formula; symmetry; system; method; theoretical band gap [eV]; expt.
α-quartz GeO2; P3121; (0001) surface, 5.7 Å film; DFT (PBE); 2.2; bulk GeO2 (hexagonal, quartz type, P3121): band gap 6.6 eV
In6TeSe2S3; Cm; -; hybrid DFT (HSE06); 1.1; -